Crystal & Symmetry & Case & Theory & Computed band gap [eV] \\
\hline
InAlTe3 & R3m & sheet, 2 layers & r²SCAN & 0.0 \\